Relaxed structures from a DFT study of randomly placed Zn atoms on Si sites in TiSi2 (Fddd); 2.9 per 100 lattice sites, or 4% of the Si sites

They can include metastable forms, forms that only their symmetry keeps from distorting, and reference structures, such as a clean host or a free molecule. Many lattices were held, and may come from another functional. Learned potentials proposed many of the starting structures, and made any amorphous part.

A periodic cell (134 Si, 70 Ti and 6 Zn atoms), relaxed in PBEsol with the lattice free:
210
Lattice="-4.7701 -12.2826 4.2608 4.7734 4.0998 12.8025 -11.9336 8.1945 4.2691" pbc="T T T"
Ti -3.612 -2.059 2.084
Si -1.137 -0.671 2.125
Si -1.215 -3.362 2.17
Si -3.564 0.671 2.152
Si -4.757 -10.94 4.238
Ti -4.769 -8.183 4.267
Si -2.387 -6.874 4.271
Si -4.777 -5.437 4.279
Ti -7.162 -4.094 4.281
Ti -2.384 -4.149 4.289
Si -4.721 -2.723 4.276
Si -7.167 -1.348 4.262
Zn -2.39 -1.341 4.255
Ti -4.82 0.022 4.265
Ti 0.012 0.015 4.32
Si -7.181 1.349 4.279
Si -2.408 1.371 4.256
Si -9.552 2.754 4.274
Si -4.773 2.76 4.277
Ti -7.161 4.099 4.267
Si -9.546 5.433 4.258
Ti -5.961 -10.232 6.384
Zn -8.366 -8.876 6.395
Si -3.566 -8.903 6.398
Si -10.682 -7.517 6.39
Si -6.01 -7.505 6.402
Ti -8.346 -6.078 6.394
Ti -3.573 -6.143 6.4
Si -10.738 -4.8 6.383
Si -5.952 -4.793 6.403
Si -1.184 -4.803 6.416
Si -8.349 -3.364 6.391
Si -3.561 -3.372 6.4
Ti -10.735 -2.041 6.384
Ti -5.974 -2.045 6.395
Si -13.13 -0.7 6.401
Si -8.356 -0.696 6.397
Si -3.592 -0.709 6.394
Si -10.74 0.711 6.404
Si -5.976 0.71 6.411
Si -1.226 0.669 6.386
Ti -13.126 2.046 6.416
Ti -3.591 2.05 6.41
Ti -8.36 2.051 6.411
Ti 1.163 2.054 6.416
Si -10.742 3.376 6.42
Si -5.967 3.394 6.399
Si -1.194 3.387 6.417
Si -8.348 4.809 6.402
Si -3.587 4.799 6.419
Ti -10.729 6.082 6.417
Ti -5.964 6.149 6.393
Ti -1.173 -2.052 6.451
Ti -14.292 -4.109 8.441
Si -4.753 -9.549 8.514
Ti -2.378 -8.179 8.534
Si -9.523 -6.865 8.512
Si -4.767 -6.849 8.528
Si -11.924 -5.439 8.52
Si -7.146 -5.431 8.529
Si -2.382 -5.432 8.534
Ti -9.532 -4.095 8.508
Ti -4.765 -4.08 8.533
Ti 0.003 -4.093 8.542
Si -11.925 -2.765 8.501
Si -7.155 -2.75 8.523
Si -14.333 -1.381 8.53
Si -9.545 -1.344 8.521
Si -4.773 -1.329 8.522
Ti -11.929 -0.006 8.534
Ti -7.168 0.005 8.536
Ti -2.42 0.018 8.498
Si -9.548 1.347 8.54
Si -4.78 1.345 8.546
Si 2.453 2.684 8.528
Si -11.933 2.76 8.547
Si -7.16 2.762 8.538
Si -2.4 2.76 8.536
Ti -9.547 4.108 8.536
Ti -4.784 4.105 8.539
Ti -0.005 4.089 8.541
Si -7.161 5.446 8.526
Si -2.391 5.444 8.542
Si -9.539 6.899 8.539
Ti -7.134 -8.179 8.585
Si -2.378 -2.715 8.569
Si -0.013 -1.345 8.551
Si -0.034 1.319 8.561
Si -11.983 5.475 8.55
Si -13.172 -4.763 10.63
Zn -15.482 -3.41 10.646
Si -10.725 -3.379 10.622
Ti -13.084 -2.024 10.638
Ti -8.34 -2.039 10.648
Si -3.573 -7.488 10.669
Ti -5.964 -6.146 10.66
Ti -1.186 -6.142 10.666
Si -8.351 -4.798 10.653
Si -3.573 -4.803 10.661
Si -5.969 -3.389 10.656
Si -1.189 -3.363 10.669
Ti -3.613 -2.059 10.676
Ti 1.236 -2.048 10.674
Si -10.726 -0.694 10.666
Si -5.96 -0.691 10.661
Zn -1.196 -0.672 10.689
Si -13.121 0.708 10.663
Si -8.35 0.716 10.668
Si -3.534 0.689 10.675
Si 1.124 0.698 10.708
Ti -10.735 2.044 10.673
Ti -5.968 2.053 10.671
Ti -1.205 2.117 10.673
Si -8.356 3.381 10.666
Si -3.59 3.402 10.668
Si 1.204 3.394 10.658
Si -10.746 4.803 10.669
Si -5.97 4.822 10.664
Si -1.186 4.824 10.679
Ti -8.352 6.101 10.673
Ti -3.587 6.161 10.672
Si -10.706 7.502 10.706
Si -6.041 7.565 10.681
Zn -8.372 8.869 10.656
Ti -11.896 -4.097 12.721
Si -2.384 -6.86 12.794
Si -9.552 -5.429 12.802
Si -4.773 -5.437 12.786
Si 0.001 -5.408 12.79
Ti -7.158 -4.091 12.784
Ti -2.384 -4.089 12.788
Si -9.528 -2.759 12.762
Si -14.311 -2.727 12.778
Si -4.775 -2.748 12.8
Si -0.014 -2.706 12.793
Si -11.944 -1.368 12.791
Si -7.15 -1.337 12.787
Si -2.382 -1.339 12.816
Ti -9.54 -0.004 12.801
Ti -4.775 0.011 12.798
Si -11.928 1.347 12.802
Si -7.156 1.348 12.8
Si -2.372 1.329 12.796
Si 2.383 1.345 12.816
Si -9.544 2.755 12.8
Si -4.774 2.761 12.796
Si -0.005 2.781 12.794
Ti -7.161 4.102 12.792
Ti -2.394 4.11 12.799
Ti 2.388 4.094 12.797
Si -9.546 5.436 12.808
Si -4.784 5.446 12.796
Si 0.026 5.488 12.827
Si -7.179 6.895 12.802
Si -2.377 6.858 12.797
Ti -4.746 8.18 12.797
Zn -7.14 9.572 12.805
Ti 0.018 0.024 12.888
Ti -9.603 8.171 12.892
Si -1.183 -7.476 14.927
Ti -3.583 -6.134 14.915
Si -5.97 -4.793 14.91
Si -1.197 -4.798 14.932
Si -8.347 -3.368 14.914
Si -3.572 -3.385 14.912
Si 1.188 -3.391 14.928
Ti -10.667 -1.999 14.858
Ti -5.96 -2.041 14.927
Si -13.102 -0.74 14.932
Si -8.334 -0.688 14.93
Si -3.57 -0.694 14.932
Si -10.726 0.727 14.919
Si -5.957 0.716 14.927
Ti -8.343 2.059 14.925
Ti -3.583 2.054 14.928
Si -10.732 3.403 14.937
Si -5.966 3.399 14.927
Si -1.205 3.388 14.928
Si -8.337 4.811 14.933
Si -3.595 4.799 14.932
Ti -5.966 6.15 14.933
Ti -1.231 6.123 14.946
Si -3.579 7.494 14.942
Ti -1.194 -2.048 14.953
Si 1.201 -0.712 14.968
Si -1.201 0.714 14.973
Si -8.331 7.527 14.962
Si -5.969 8.897 14.958
Ti -8.373 10.247 15.001
Si -2.392 -5.428 17.046
Ti -4.792 -4.073 17.002
Ti -11.931 0.061 17.042
Si -9.537 1.353 17.047
Si -2.404 -2.762 17.084
Si -7.152 -2.746 17.06
Si -9.575 -1.359 17.051
Si -4.771 -1.331 17.057
Ti -7.151 0.012 17.052
Si -4.772 1.351 17.06
Si -7.161 2.767 17.06
Ti -9.542 4.115 17.065
Ti -4.779 4.102 17.068
Si -7.157 5.453 17.077
Si -9.539 6.867 17.09
Ti -7.156 8.206 17.108
Si -7.135 10.966 17.104
Ti -8.343 -2.033 19.191
Si -10.761 -0.718 19.155
Si -8.339 0.719 19.163
Ti -10.732 2.054 19.172

A periodic cell (134 Si, 70 Ti and 6 Zn atoms), relaxed in PBEsol with the lattice free:
210
Lattice="-11.929 -4.0993 0.0021 2.38 -12.2854 8.5289 -2.3845 8.1882 12.7917" pbc="T T T"
Ti -10.746 -6.146 2.143
Si -8.354 -4.814 2.128
Si -10.737 -3.394 2.128
Ti -8.346 -2.043 2.125
Ti -3.589 -2.045 2.138
Si -1.202 -0.701 2.129
Si -5.975 -3.372 2.16
Si -1.207 -3.391 2.151
Si -5.962 -0.699 2.151
Si -9.537 -2.761 4.243
Si -11.938 -1.341 4.245
Si -2.38 1.336 4.245
Ti -9.551 -8.193 4.278
Ti -4.752 -8.17 4.336
Si -7.156 -6.867 4.255
Si -2.392 -6.86 4.263
Si -9.541 -5.45 4.266
Si -4.773 -5.433 4.286
Si -0.001 -5.442 4.264
Ti -11.926 -4.103 4.256
Ti -7.164 -4.099 4.275
Ti -2.388 -4.097 4.281
Si -4.77 -2.752 4.275
Si -0.006 -2.756 4.27
Si -7.163 -1.341 4.278
Si -2.386 -1.346 4.268
Ti -4.76 0.004 4.268
Ti -10.756 -2.056 6.328
Si -8.349 -11.585 6.41
Ti -10.744 -10.242 6.412
Ti -5.994 -10.22 6.417
Ti -1.156 -10.224 6.399
Si -8.357 -8.897 6.406
Si -3.569 -8.919 6.419
Si 1.2 -8.893 6.399
Si -10.745 -7.487 6.405
Si -5.976 -7.483 6.425
Si -1.192 -7.486 6.397
Ti -3.58 -6.151 6.404
Ti -8.356 -6.145 6.403
Si -10.739 -4.805 6.388
Si -5.973 -4.797 6.404
Si -1.192 -4.806 6.399
Si -8.368 -3.371 6.412
Si -3.581 -3.395 6.404
Ti -5.961 -2.054 6.405
Ti -1.196 -2.055 6.397
Si -8.357 -0.706 6.392
Si -3.572 -0.726 6.396
Si -10.71 0.661 6.414
Si -5.962 0.704 6.386
Si -1.185 0.71 6.388
Ti -3.578 1.986 6.376
Si -1.243 3.41 6.373
Si -9.546 -15.04 8.524
Si -7.153 -13.635 8.519
Si -2.411 -13.599 8.521
Ti -9.544 -12.294 8.526
Ti -0.004 -12.287 8.523
Si -7.164 -10.958 8.541
Si -2.397 -10.94 8.533
Si -4.756 -9.565 8.526
Si -9.55 -9.539 8.537
Si -0.001 -9.535 8.529
Ti -7.163 -8.201 8.539
Ti -2.383 -8.182 8.528
Si -9.548 -6.868 8.531
Si -4.773 -6.852 8.535
Si 0.002 -6.848 8.527
Si -11.929 -5.436 8.527
Si -7.161 -5.437 8.536
Si -2.388 -5.439 8.528
Ti -9.549 -4.147 8.531
Ti -4.775 -4.098 8.526
Ti -0.003 -4.099 8.529
Si -2.384 -2.757 8.525
Si -11.874 -2.718 8.501
Si -7.209 -2.726 8.528
Si -4.771 -1.356 8.533
Zn -9.546 -1.342 8.524
Ti -11.967 0.021 8.514
Ti -7.116 0.009 8.513
Ti -2.38 0.005 8.519
Si -4.761 1.337 8.517
Si -9.524 1.375 8.534
Si -7.153 2.752 8.507
Si -2.413 2.78 8.487
Ti -4.795 -12.291 8.58
Ti -4.795 4.085 8.59
Si -1.198 -8.89 10.642
Si 1.203 -7.477 10.645
Si -5.966 -3.394 10.648
Si -10.755 -0.712 10.641
Si -8.361 0.658 10.612
Ti -1.225 2.033 10.587
Si -8.349 -12.999 10.65
Si -5.969 -11.574 10.676
Si -1.205 -11.575 10.653
Ti -8.353 -10.239 10.663
Ti -3.58 -10.229 10.675
Ti 1.189 -10.231 10.651
Si -10.743 -8.895 10.669
Si -5.961 -8.893 10.654
Si -8.355 -7.487 10.664
Si -3.574 -7.485 10.665
Ti -10.737 -6.145 10.663
Ti -5.968 -6.147 10.658
Ti -1.193 -6.144 10.651
Si -8.354 -4.802 10.666
Si -3.578 -4.798 10.653
Si -10.738 -3.353 10.668
Si -1.19 -3.389 10.659
Ti -8.329 -2.071 10.715
Ti -3.57 -2.054 10.654
Si -5.966 -0.718 10.672
Si -1.187 -0.708 10.651
Si -13.131 0.663 10.684
Si -3.562 0.694 10.658
Ti -10.77 2.024 10.669
Ti -5.934 2.019 10.656
Zn -8.346 3.363 10.664
Si -3.584 3.385 10.68
Si -6.027 4.771 10.686
Ti -3.597 6.137 10.681
Ti 0.015 -8.201 12.727
Ti -9.537 0.026 12.734
Ti -7.162 -12.287 12.784
Si -9.537 -10.954 12.797
Si -4.77 -10.941 12.794
Si -7.158 -9.536 12.788
Si -2.37 -9.509 12.802
Ti -9.545 -8.206 12.792
Ti -4.774 -8.199 12.786
Si -2.382 -6.853 12.784
Si -7.164 -6.845 12.787
Si -0.013 -5.477 12.808
Si -9.542 -5.432 12.795
Si -4.77 -5.446 12.776
Ti -11.925 -4.155 12.793
Ti -7.163 -4.088 12.782
Ti -2.381 -4.099 12.782
Si 0.004 -2.783 12.789
Si -9.59 -2.691 12.828
Si -4.766 -2.749 12.776
Zn -11.937 -1.367 12.782
Si -7.159 -1.334 12.803
Si -2.383 -1.34 12.787
Ti -4.759 0.013 12.793
Si -11.937 1.316 12.812
Si -7.193 1.371 12.78
Si -2.332 1.38 12.793
Si -9.552 2.759 12.805
Si -4.777 2.754 12.804
Ti -11.937 4.094 12.79
Ti -2.425 4.114 12.812
Si -9.535 5.409 12.786
Si -4.798 5.437 12.8
Si -2.39 6.843 12.797
Ti -7.15 4.101 12.865
Ti -10.71 -10.238 14.934
Ti -5.963 -10.235 14.914
Si -8.349 -8.905 14.912
Si -3.535 -8.863 14.931
Si -10.732 -7.494 14.925
Si -5.959 -7.491 14.911
Zn -1.201 -7.511 14.926
Ti -8.35 -6.151 14.931
Ti -3.616 -6.122 14.924
Si -10.733 -4.813 14.934
Si -5.982 -4.793 14.902
Si -1.193 -4.828 14.924
Si -8.356 -3.374 14.925
Si -3.557 -3.388 14.902
Ti -5.927 -2.065 14.917
Ti -1.187 -2.048 14.916
Si -13.115 -0.713 14.938
Zn -8.352 -0.692 14.941
Si -3.582 -0.705 14.933
Si -10.707 0.639 14.918
Si -6.021 0.665 14.923
Si -1.187 0.713 14.914
Ti -3.585 2.035 14.928
Ti -8.352 2.092 14.942
Ti -10.761 -2.081 15
Si -5.958 3.377 14.952
Ti -7.181 -8.176 17.005
Si -2.383 -5.478 17.05
Ti -4.753 -4.111 16.983
Si -2.379 -2.774 17.047
Si -7.181 -2.712 17.03
Si -9.548 -9.526 17.062
Si -4.794 -6.88 17.068
Si -9.537 -6.847 17.066
Si -0.024 -6.839 17.078
Si -11.932 -5.458 17.057
Si -7.154 -5.406 17.063
Ti -9.555 -4.097 17.059
Ti 0.001 -4.098 17.051
Si -11.941 -2.757 17.094
Si -4.784 -1.379 17.078
Si -9.542 -1.341 17.084
Ti -2.383 -0.01 17.06
Si -10.743 -8.901 19.192
Si -8.311 -7.518 19.193
Ti -10.732 -6.147 19.189
Ti -5.978 -6.141 19.188
Si -8.308 -4.768 19.189
Si -3.631 -4.772 19.178
Zn -5.966 -3.382 19.172
Si -1.195 -3.402 19.184

A periodic cell (134 Si, 70 Ti and 6 Zn atoms), relaxed in PBEsol with the lattice free:
210
Lattice="-11.927 0.0022 -4.264 -2.3857 -12.287 8.5354 -2.3904 8.1918 12.8022" pbc="T T T"
Ti -10.732 -2.059 -2.138
Si -8.352 -0.708 -2.135
Si -10.741 0.724 -2.124
Ti -9.563 -4.09 -0.059
Si -11.93 -5.426 -0.025
Si -7.179 -2.796 0.017
Si -11.918 -2.744 0.01
Si -4.787 -1.352 -0.001
Si -9.548 -1.331 -0.005
Ti -7.157 -0.055 0.004
Ti -2.423 -0.078 -0.015
Ti -11.924 0.02 0.015
Si -9.496 1.379 -0.004
Si -13.107 -7.476 2.112
Ti -10.739 -6.145 2.074
Si -13.088 -4.802 2.148
Zn -8.341 -4.769 2.148
Si -10.668 -3.406 2.129
Si -6.011 -3.425 2.143
Ti -13.114 -2.039 2.143
Ti -8.34 -1.978 2.136
Ti -3.574 -2.047 2.125
Si -10.727 -0.698 2.136
Si -5.955 -0.707 2.126
Si -1.172 -0.669 2.122
Si -3.553 0.736 2.103
Si -8.32 0.754 2.129
Ti -10.733 2.052 2.15
Si -13.118 0.707 2.153
Ti -5.939 2.034 2.19
Si -13.114 3.396 2.163
Si -11.994 -9.551 4.242
Ti -4.742 0.003 4.211
Ti -9.519 -8.212 4.256
Zn -11.903 -6.813 4.289
Si -7.166 -6.808 4.26
Si -9.582 -5.467 4.279
Si -4.759 -5.438 4.278
Ti -7.125 -4.085 4.343
Ti -2.375 -4.096 4.271
Ti -11.923 -4.021 4.27
Si -9.508 -2.772 4.257
Si -4.759 -2.758 4.259
Si -11.919 -1.319 4.266
Si -7.128 -1.317 4.287
Si -2.382 -1.345 4.267
Ti -9.535 0.007 4.266
Si -2.396 1.332 4.31
Si -11.927 1.353 4.278
Si -7.151 1.351 4.289
Si -4.779 2.732 4.31
Si -9.538 2.765 4.267
Ti -11.935 4.114 4.288
Ti -7.164 4.109 4.293
Ti -10.755 -10.251 6.327
Ti -5.988 -10.262 6.337
Si -8.366 -11.569 6.418
Si -13.122 -8.882 6.381
Si -8.349 -8.903 6.39
Si -3.571 -8.912 6.388
Si -10.725 -7.534 6.433
Si -5.945 -7.535 6.402
Ti -8.345 -6.15 6.418
Ti -3.567 -6.14 6.412
Si -10.751 -4.838 6.387
Si -5.948 -4.838 6.426
Si -13.13 -3.388 6.406
Si -8.361 -3.4 6.423
Si -3.567 -3.388 6.405
Ti -10.732 -2.052 6.389
Ti -5.963 -2.119 6.404
Si -13.12 -0.703 6.397
Si -8.299 -0.676 6.405
Si -3.628 -0.677 6.402
Si -10.731 0.705 6.403
Zn -5.965 0.679 6.41
Ti -13.123 2.052 6.407
Ti -8.388 2.071 6.409
Ti -3.551 2.067 6.434
Si -10.747 3.4 6.404
Si -5.972 3.37 6.416
Si -13.131 4.82 6.411
Si -8.356 4.811 6.413
Ti -13.153 -6.141 6.471
Si -7.154 -10.9 8.532
Zn -2.445 -10.9 8.54
Zn -9.553 -9.557 8.533
Zn -4.734 -9.595 8.546
Ti -7.145 -8.17 8.542
Ti -2.383 -8.13 8.522
Si -9.562 -6.869 8.542
Si -4.771 -6.862 8.541
Si -7.162 -5.442 8.546
Si -2.332 -5.437 8.545
Ti -14.318 -4.095 8.535
Ti -9.554 -4.106 8.54
Ti -4.767 -4.094 8.539
Si -11.929 -2.755 8.527
Si -7.165 -2.765 8.543
Si -2.389 -2.748 8.534
Si -14.316 -1.341 8.528
Si -9.543 -1.348 8.526
Si -4.791 -1.326 8.523
Ti -11.932 0.003 8.53
Ti -2.386 0.001 8.538
Si -14.315 1.343 8.53
Si -9.546 1.327 8.537
Si -4.785 1.333 8.548
Si -7.147 2.711 8.528
Si -11.935 2.756 8.529
Ti -14.32 4.102 8.532
Ti -9.546 4.085 8.53
Ti -4.776 4.096 8.541
Si -11.935 5.443 8.53
Si -7.164 5.428 8.54
Si -2.397 5.446 8.547
Si -9.538 6.846 8.538
Si -14.313 6.881 8.538
Si -14.292 -9.524 8.574
Ti -11.969 -8.163 8.558
Si -14.338 -6.843 8.565
Si -11.932 -5.436 8.557
Ti -7.183 -0.015 8.596
Si -2.387 2.754 8.556
Si -13.131 3.387 10.645
Si -10.727 -8.891 10.685
Si -5.963 -8.903 10.7
Si -13.128 -7.478 10.697
Si -8.371 -7.524 10.669
Si -3.602 -7.509 10.669
Ti -10.742 -6.137 10.681
Ti -5.975 -6.148 10.673
Si -13.132 -4.79 10.676
Si -8.358 -4.807 10.672
Si -3.585 -4.81 10.666
Si -10.741 -3.382 10.668
Si -5.97 -3.394 10.667
Ti -13.119 -2.042 10.657
Ti -8.354 -2.046 10.666
Ti -3.585 -2.044 10.663
Si -10.738 -0.707 10.665
Si -5.961 -0.707 10.681
Si -13.115 0.713 10.662
Si -8.36 0.709 10.684
Si -3.586 0.712 10.662
Ti -10.739 2.045 10.652
Ti -5.968 2.039 10.677
Si -8.355 3.379 10.669
Si -3.586 3.391 10.673
Si -10.735 4.793 10.65
Si -5.977 4.791 10.671
Ti -8.365 6.128 10.675
Ti -3.593 6.142 10.677
Si -5.99 7.476 10.657
Ti -3.578 -10.231 10.792
Ti -4.773 -8.197 12.832
Si -7.169 -6.856 12.805
Si -11.937 -6.835 12.815
Si -14.327 -5.426 12.821
Si -9.547 -5.435 12.81
Si -4.783 -5.439 12.809
Ti -11.931 -4.087 12.801
Ti -7.163 -4.096 12.8
Si -9.547 -2.757 12.795
Si -4.775 -2.758 12.792
Si -14.31 -2.746 12.779
Si -11.938 -1.33 12.799
Si -7.16 -1.35 12.798
Ti -14.313 0.008 12.783
Ti -9.545 -0.006 12.803
Ti -4.77 -0.002 12.798
Si -7.16 1.337 12.799
Si -11.907 1.368 12.795
Si -9.553 2.752 12.795
Si -4.775 2.751 12.801
Ti -7.16 4.091 12.806
Si -4.777 5.413 12.803
Si -5.977 -7.478 14.949
Ti -13.127 -6.132 14.943
Ti -8.359 -6.148 14.942
Si -10.741 -4.795 14.934
Si -5.979 -4.802 14.935
Si -13.129 -3.368 14.924
Si -8.357 -3.39 14.93
Si -3.584 -3.384 14.927
Ti -5.967 -2.052 14.917
Ti -15.495 -2.039 14.869
Ti -10.736 -2.038 14.918
Si -13.144 -0.671 14.942
Si -8.35 -0.708 14.926
Si -3.577 -0.706 14.922
Si -10.729 0.739 14.929
Si -5.953 0.702 14.927
Ti -8.315 2.025 14.935
Ti -3.583 2.043 14.923
Si -5.964 3.392 14.94
Si -3.579 4.812 14.935
Ti -3.591 -6.139 14.954
Si -15.533 -4.756 14.952
Si -11.929 -2.753 17.039
Si -7.152 -2.753 17.047
Si -4.786 -1.335 17.045
Ti -7.158 0.005 17.048
Si -7.168 -5.438 17.075
Ti -14.293 -4.097 17.069
Ti -9.553 -4.086 17.068
Ti -4.779 -4.088 17.06
Si -9.551 -1.332 17.051
Si -4.766 1.344 17.071
Si -5.991 -3.376 19.2
